Simulation summary

Q: What does r2SCAN give for the lanthanum magnesium rhodium silicide La2MgRh4Si3 (P-4m2)?
A: The absolute value of eQV_zz/h at the magnesium nucleus is 2.85 MHz and the highest Mg NQR frequency is 0.856 MHz.